First-principles data

Within r²SCAN, Ta2Lu2O7 in #227 is found to have a ΔH_f of -3.30 eV atom⁻¹.
Within r²SCAN, GaInO3 in #148 is found to have a distance to the convex hull of 44 meV per atom, a cohesion energy of 4.68 eV atom⁻¹ and a density ρ of 6.94 g/cm3.